Simulation summary

r2SCAN+rVV10 run on polar orthorhombic (Pca21) ZrO2 with Gd on 6.25% of the cation sites and compensating vacancies on 1.56% of the O sites, (111) film at +2% biaxial strain, one quasi-random Zr30Gd2O63 cell, single domain, axis 1 the long one and 3 along the polarization as counted from fluorite (remark: not checked against measurements) finished: stress-form piezoelectric constant (e31) = -1.39 C m⁻², stress-form piezoelectric constant (e32) = -1.87 C m⁻², stress-form piezoelectric constant (e15) = -0.09 C m⁻², stress-form piezoelectric constant (e24) = 0.93 C m⁻²